{"compound": "Y2Ti2O7", "space_group": "C2/m", "system": "holes", "method": "HSE06+SOC", "Seebeck coefficient at 600 K (doping 1e+18 per cm³) [μV/K]": 760, "Seebeck coefficient at 600 K (doping 1e+19 per cm³) [μV/K]": 562, "Seebeck coefficient at 600 K (doping 1e+20 per cm³) [μV/K]": 367, "Seebeck coefficient at 600 K (doping 1e+21 per cm³) [μV/K]": 191}
{"compound": "Ca3Cu2Zn2As4", "space_group": "P-3m1", "system": "electrons", "method": "r²SCAN+SOC", "remark": "The undoped crystal's own electrons and holes change the coefficient by 10 μV/K or more up to 10¹⁸ per cm³ at 300 K, up to 10¹⁹ at 600 K and up to 10²⁰ at 900 K, and the second set's often at heavier doping and lower temperature too. Those values, of which some even have their sign reversed, hang on the gap, and on giving electrons and holes the same relaxation time. r2SCAN usually makes a gap too narrow. HSE06 gives these bands a gap of 0.61 eV", "Seebeck coefficient at 600 K (doping 1e+18 per cm³) [μV/K]": -15, "Seebeck coefficient at 600 K (doping 1e+19 per cm³) [μV/K]": -203, "Seebeck coefficient at 600 K (doping 1e+20 per cm³) [μV/K]": -212, "Seebeck coefficient at 600 K (doping 1e+21 per cm³) [μV/K]": -105}
{"compound": "monoclinic AgIn(SeO4)2", "space_group": "C2/m", "system": "free carriers (electrons)", "method": "r²SCAN+SOC", "Seebeck coefficient at 600 K (doping 1e+18 per cm³) [μV/K]": -471, "Seebeck coefficient at 600 K (doping 1e+19 per cm³) [μV/K]": -276, "Seebeck coefficient at 600 K (doping 1e+20 per cm³) [μV/K]": -108}
{"compound": "rhombohedral CaBi2ZrO6", "space_group": "R3", "system": "free carriers (electrons)", "method": "r²SCAN+SOC", "Seebeck coefficient at 600 K (doping 1e+18 per cm³) [μV/K]": -667, "Seebeck coefficient at 600 K (doping 1e+19 per cm³) [μV/K]": -469, "Seebeck coefficient at 600 K (doping 1e+20 per cm³) [μV/K]": -274, "Seebeck coefficient at 600 K (doping 1e+21 per cm³) [μV/K]": -99}
{"compound": "Ba3Nb2O2(PO4)4", "space_group": "P-1", "system": "electrons", "method": "HSE06+SOC", "remark": "The electrons are so heavy that they may hop rather than move in bands, which the calculation assumes", "Seebeck coefficient at 600 K (doping 1e+18 per cm³) [μV/K]": -776, "Seebeck coefficient at 600 K (doping 1e+19 per cm³) [μV/K]": -577, "Seebeck coefficient at 600 K (doping 1e+20 per cm³) [μV/K]": -378, "Seebeck coefficient at 600 K (doping 1e+21 per cm³) [μV/K]": -171}
{"compound": "Ba3YScS6", "space_group": "R-3c", "system": "electrons", "method": "r²SCAN+SOC", "Seebeck coefficient at 600 K (doping 1e+18 per cm³) [μV/K]": -707, "Seebeck coefficient at 600 K (doping 1e+19 per cm³) [μV/K]": -509, "Seebeck coefficient at 600 K (doping 1e+20 per cm³) [μV/K]": -309, "Seebeck coefficient at 600 K (doping 1e+21 per cm³) [μV/K]": -99}
{"compound": "MgSn2O5", "space_group": "Cmcm", "system": "electrons", "method": "r²SCAN+SOC", "Seebeck coefficient at 600 K (doping 1e+18 per cm³) [μV/K]": -429, "Seebeck coefficient at 600 K (doping 1e+19 per cm³) [μV/K]": -236, "Seebeck coefficient at 600 K (doping 1e+20 per cm³) [μV/K]": -83}
{"compound": "tetragonal CaAgScF6", "space_group": "P42nm", "system": "hole-type charge carriers", "method": "r²SCAN+SOC", "remark": "The holes are so heavy that they may hop rather than move in bands, which the calculation assumes", "Seebeck coefficient at 600 K (doping 1e+18 per cm³) [μV/K]": 825, "Seebeck coefficient at 600 K (doping 1e+19 per cm³) [μV/K]": 626, "Seebeck coefficient at 600 K (doping 1e+20 per cm³) [μV/K]": 427, "Seebeck coefficient at 600 K (doping 1e+21 per cm³) [μV/K]": 224}
{"compound": "monoclinic YHfF7", "space_group": "P21", "system": "hole-type charge carriers", "method": "HSE06+SOC", "remark": "The holes are so heavy that they may hop rather than move in bands, which the calculation assumes", "Seebeck coefficient at 600 K (doping 1e+18 per cm³) [μV/K]": 801, "Seebeck coefficient at 600 K (doping 1e+19 per cm³) [μV/K]": 602, "Seebeck coefficient at 600 K (doping 1e+20 per cm³) [μV/K]": 404, "Seebeck coefficient at 600 K (doping 1e+21 per cm³) [μV/K]": 204}
{"compound": "triclinic SrGa2(P2O7)2", "space_group": "P-1", "system": "hole-type charge carriers", "method": "HSE06+SOC", "remark": "The holes are so heavy that they may hop rather than move in bands, which the calculation assumes", "Seebeck coefficient at 600 K (doping 1e+18 per cm³) [μV/K]": 780, "Seebeck coefficient at 600 K (doping 1e+19 per cm³) [μV/K]": 582, "Seebeck coefficient at 600 K (doping 1e+20 per cm³) [μV/K]": 384, "Seebeck coefficient at 600 K (doping 1e+21 per cm³) [μV/K]": 189}
{"compound": "tetragonal Nd2BiN", "space_group": "P4/nmm", "system": "free carriers (electrons)", "method": "r²SCAN+SOC", "remark": "The undoped crystal's own electrons and holes change the coefficient by 10 μV/K or more up to 10²⁰ per cm³ at 300 K, up to 10²⁰ at 600 K and up to 10²¹ at 900 K, and the second set's often at heavier doping and lower temperature too. Those values, of which some even have their sign reversed, hang on the overlap, and on giving electrons and holes the same relaxation time. r2SCAN can close a real gap. In the DFT code and without spin-orbit coupling, HSE06 gives these bands no gap", "Seebeck coefficient at 600 K (doping 1e+18 per cm³) [μV/K]": 3, "Seebeck coefficient at 600 K (doping 1e+19 per cm³) [μV/K]": 2, "Seebeck coefficient at 600 K (doping 1e+20 per cm³) [μV/K]": -8, "Seebeck coefficient at 600 K (doping 1e+21 per cm³) [μV/K]": -55}
{"compound": "Mg3NF3", "space_group": "Pm-3m", "system": "holes", "method": "r²SCAN+SOC", "Seebeck coefficient at 600 K (doping 1e+18 per cm³) [μV/K]": 781, "Seebeck coefficient at 600 K (doping 1e+19 per cm³) [μV/K]": 583, "Seebeck coefficient at 600 K (doping 1e+20 per cm³) [μV/K]": 386, "Seebeck coefficient at 600 K (doping 1e+21 per cm³) [μV/K]": 203}
{"compound": "cubic SrGeO3", "space_group": "Pm-3m", "system": "hole-type charge carriers", "method": "r²SCAN+SOC", "remark": "The undoped crystal's own electrons and holes change the coefficient by 10 μV/K or more up to 10¹⁹ per cm³ at 900 K, and the second set's often at heavier doping and lower temperature too. Those values hang on the gap, and on giving electrons and holes the same relaxation time. r2SCAN usually makes a gap too narrow. HSE06 gives these bands a gap of 2.01 eV", "Seebeck coefficient at 600 K (doping 1e+18 per cm³) [μV/K]": 791, "Seebeck coefficient at 600 K (doping 1e+19 per cm³) [μV/K]": 593, "Seebeck coefficient at 600 K (doping 1e+20 per cm³) [μV/K]": 396, "Seebeck coefficient at 600 K (doping 1e+21 per cm³) [μV/K]": 204}
{"compound": "orthorhombic SrMoO4", "space_group": "Cmcm", "system": "free carriers (electrons)", "method": "HSE06+SOC", "Seebeck coefficient at 600 K (doping 1e+18 per cm³) [μV/K]": -639, "Seebeck coefficient at 600 K (doping 1e+19 per cm³) [μV/K]": -441, "Seebeck coefficient at 600 K (doping 1e+20 per cm³) [μV/K]": -248, "Seebeck coefficient at 600 K (doping 1e+21 per cm³) [μV/K]": -89}
{"compound": "BaSrCu2Se2F2", "space_group": "P4mm", "system": "electrons", "method": "r²SCAN+SOC", "Seebeck coefficient at 600 K (doping 1e+18 per cm³) [μV/K]": -494, "Seebeck coefficient at 600 K (doping 1e+19 per cm³) [μV/K]": -304, "Seebeck coefficient at 600 K (doping 1e+20 per cm³) [μV/K]": -151, "Seebeck coefficient at 600 K (doping 1e+21 per cm³) [μV/K]": -41}
{"compound": "LaAgO2", "space_group": "R-3m", "system": "electrons", "method": "r²SCAN+SOC", "Seebeck coefficient at 600 K (doping 1e+18 per cm³) [μV/K]": -621, "Seebeck coefficient at 600 K (doping 1e+19 per cm³) [μV/K]": -425, "Seebeck coefficient at 600 K (doping 1e+20 per cm³) [μV/K]": -247, "Seebeck coefficient at 600 K (doping 1e+21 per cm³) [μV/K]": -117}
{"compound": "trigonal Pd3P2Se6S2", "space_group": "P-3m1", "system": "hole-type charge carriers", "method": "HSE06+SOC", "Seebeck coefficient at 600 K (doping 1e+18 per cm³) [μV/K]": 744, "Seebeck coefficient at 600 K (doping 1e+19 per cm³) [μV/K]": 546, "Seebeck coefficient at 600 K (doping 1e+20 per cm³) [μV/K]": 348, "Seebeck coefficient at 600 K (doping 1e+21 per cm³) [μV/K]": 152}
{"compound": "rhombohedral K5CuSb2", "space_group": "R-3m", "system": "hole-type charge carriers", "method": "HSE06+SOC", "Seebeck coefficient at 600 K (doping 1e+18 per cm³) [μV/K]": 644, "Seebeck coefficient at 600 K (doping 1e+19 per cm³) [μV/K]": 448, "Seebeck coefficient at 600 K (doping 1e+20 per cm³) [μV/K]": 262, "Seebeck coefficient at 600 K (doping 1e+21 per cm³) [μV/K]": 127}
{"compound": "orthorhombic BaSO4", "space_group": "Pnma", "system": "hole-type charge carriers", "method": "HSE06+SOC", "remark": "The holes are so heavy that they may hop rather than move in bands, which the calculation assumes", "Seebeck coefficient at 600 K (doping 1e+18 per cm³) [μV/K]": 862, "Seebeck coefficient at 600 K (doping 1e+19 per cm³) [μV/K]": 664, "Seebeck coefficient at 600 K (doping 1e+20 per cm³) [μV/K]": 466, "Seebeck coefficient at 600 K (doping 1e+21 per cm³) [μV/K]": 270}
{"compound": "tetragonal ZnAlBS4", "space_group": "I-4", "system": "hole-type charge carriers", "method": "r²SCAN+SOC", "Seebeck coefficient at 600 K (doping 1e+18 per cm³) [μV/K]": 778, "Seebeck coefficient at 600 K (doping 1e+19 per cm³) [μV/K]": 580, "Seebeck coefficient at 600 K (doping 1e+20 per cm³) [μV/K]": 383, "Seebeck coefficient at 600 K (doping 1e+21 per cm³) [μV/K]": 196}
{"compound": "Cu2ZnGeTe2S2", "space_group": "C2", "system": "holes", "method": "r²SCAN+SOC", "remark": "The undoped crystal's own electrons and holes change the coefficient by 10 μV/K or more up to 10¹⁹ per cm³ at 600 K and up to 10²⁰ at 900 K, and the second set's often at heavier doping and lower temperature too. Those values, of which some even have their sign reversed, hang on the gap, and on giving electrons and holes the same relaxation time. r2SCAN usually makes a gap too narrow. HSE06 gives these bands a gap of 0.93 eV", "Seebeck coefficient at 600 K (doping 1e+18 per cm³) [μV/K]": -65, "Seebeck coefficient at 600 K (doping 1e+19 per cm³) [μV/K]": 375, "Seebeck coefficient at 600 K (doping 1e+20 per cm³) [μV/K]": 256, "Seebeck coefficient at 600 K (doping 1e+21 per cm³) [μV/K]": 121}
{"compound": "monoclinic V2WO8", "space_group": "Cm", "system": "free carriers (electrons)", "method": "r²SCAN+SOC", "Seebeck coefficient at 600 K (doping 1e+18 per cm³) [μV/K]": -695, "Seebeck coefficient at 600 K (doping 1e+19 per cm³) [μV/K]": -497, "Seebeck coefficient at 600 K (doping 1e+20 per cm³) [μV/K]": -301, "Seebeck coefficient at 600 K (doping 1e+21 per cm³) [μV/K]": -115}
{"compound": "dehydroxylated pyrophyllite (Al2Si4O11)", "space_group": "P-1", "system": "electrons", "method": "r²SCAN+SOC", "Seebeck coefficient at 600 K (doping 1e+18 per cm³) [μV/K]": -496, "Seebeck coefficient at 600 K (doping 1e+19 per cm³) [μV/K]": -301, "Seebeck coefficient at 600 K (doping 1e+20 per cm³) [μV/K]": -127}
{"compound": "Rb3Co(CN)6", "space_group": "P21/c", "system": "holes", "method": "HSE06+SOC", "remark": "The holes are so heavy that they may hop rather than move in bands, which the calculation assumes", "Seebeck coefficient at 600 K (doping 1e+18 per cm³) [μV/K]": 811, "Seebeck coefficient at 600 K (doping 1e+19 per cm³) [μV/K]": 613, "Seebeck coefficient at 600 K (doping 1e+20 per cm³) [μV/K]": 414, "Seebeck coefficient at 600 K (doping 1e+21 per cm³) [μV/K]": 219}
{"compound": "L12 YAl3", "space_group": "Pm-3m", "system": "free carriers (electrons)", "method": "HSE06+SOC", "Seebeck coefficient at 600 K (doping 1e+18 per cm³) [μV/K]": 1, "Seebeck coefficient at 600 K (doping 1e+19 per cm³) [μV/K]": 1, "Seebeck coefficient at 600 K (doping 1e+20 per cm³) [μV/K]": 1, "Seebeck coefficient at 600 K (doping 1e+21 per cm³) [μV/K]": 1}
{"compound": "delafossite YCuO2", "space_group": "R-3m", "system": "free carriers (electrons)", "method": "HSE06+SOC", "Seebeck coefficient at 600 K (doping 1e+18 per cm³) [μV/K]": -644, "Seebeck coefficient at 600 K (doping 1e+19 per cm³) [μV/K]": -446, "Seebeck coefficient at 600 K (doping 1e+20 per cm³) [μV/K]": -253, "Seebeck coefficient at 600 K (doping 1e+21 per cm³) [μV/K]": -96}
{"compound": "orthorhombic BaMo2O5(SeO3)2", "space_group": "Cmc21", "system": "free carriers (electrons)", "method": "r²SCAN+SOC", "Seebeck coefficient at 600 K (doping 1e+18 per cm³) [μV/K]": -709, "Seebeck coefficient at 600 K (doping 1e+19 per cm³) [μV/K]": -511, "Seebeck coefficient at 600 K (doping 1e+20 per cm³) [μV/K]": -313, "Seebeck coefficient at 600 K (doping 1e+21 per cm³) [μV/K]": -116}
{"compound": "orthorhombic SiS2", "space_group": "Ibam", "system": "holes", "method": "HSE06+SOC", "Seebeck coefficient at 600 K (doping 1e+18 per cm³) [μV/K]": 712, "Seebeck coefficient at 600 K (doping 1e+19 per cm³) [μV/K]": 513, "Seebeck coefficient at 600 K (doping 1e+20 per cm³) [μV/K]": 316, "Seebeck coefficient at 600 K (doping 1e+21 per cm³) [μV/K]": 127}
{"compound": "orthorhombic SiAsSe", "space_group": "Pnna", "system": "hole-type charge carriers", "method": "HSE06+SOC", "Seebeck coefficient at 600 K (doping 1e+18 per cm³) [μV/K]": 726, "Seebeck coefficient at 600 K (doping 1e+19 per cm³) [μV/K]": 528, "Seebeck coefficient at 600 K (doping 1e+20 per cm³) [μV/K]": 330, "Seebeck coefficient at 600 K (doping 1e+21 per cm³) [μV/K]": 138}
{"compound": "monoclinic YSeF", "space_group": "P21/m", "system": "hole-type charge carriers", "method": "r²SCAN+SOC", "Seebeck coefficient at 600 K (doping 1e+18 per cm³) [μV/K]": 554, "Seebeck coefficient at 600 K (doping 1e+19 per cm³) [μV/K]": 357, "Seebeck coefficient at 600 K (doping 1e+20 per cm³) [μV/K]": 172, "Seebeck coefficient at 600 K (doping 1e+21 per cm³) [μV/K]": 56}
{"compound": "monoclinic Au2P3", "space_group": "C2/m", "system": "hole-type charge carriers", "method": "HSE06+SOC", "Seebeck coefficient at 600 K (doping 1e+18 per cm³) [μV/K]": -14, "Seebeck coefficient at 600 K (doping 1e+19 per cm³) [μV/K]": 12, "Seebeck coefficient at 600 K (doping 1e+20 per cm³) [μV/K]": 117, "Seebeck coefficient at 600 K (doping 1e+21 per cm³) [μV/K]": 45}
{"compound": "monoclinic BaMoO4", "space_group": "P21/m", "system": "hole-type charge carriers", "method": "HSE06+SOC", "Seebeck coefficient at 600 K (doping 1e+18 per cm³) [μV/K]": 807, "Seebeck coefficient at 600 K (doping 1e+19 per cm³) [μV/K]": 609, "Seebeck coefficient at 600 K (doping 1e+20 per cm³) [μV/K]": 410, "Seebeck coefficient at 600 K (doping 1e+21 per cm³) [μV/K]": 213}